Simulation summary

C₇H₇FO₄ (P1̄) / DD-PBE0 / calculated lowest direct bandgap: 5.771 eV
C₆H₄F₈N₂O₆ (P1̄), (100) in-plane biaxial strain of +1.6% / HSE06+D3 / calculated band-gap energy: 6.37 eV
Ba₃P₂O₈ (R3̄m) / DFT-r2SCAN / electron effective mass m*: 1.00 m₀
Cd₂GeO₄ (Pbam), in the Cd₂SnO₄ lattice / MN12-SX / calculated lowest direct bandgap: 1.706 eV